Simulation summary

Within derived from the RPA on formation and cohesion (on PBEsol's orbitals), SrHg₂ (Imma, orthorhombic) is found to have a compound formation energy per mercury atom in the random phase approximation of -0.80 eV.